Calculated properties

According to rVV10, ZrPtS2Se2 (space group Pm) (remark: doubtful: the cell and its end members may not have kept one structure) has an energy of mixing ΔE_mix (reference states: PtSSe and ZrSSe, both in space group P3m1) of 66.07 meV atom⁻¹.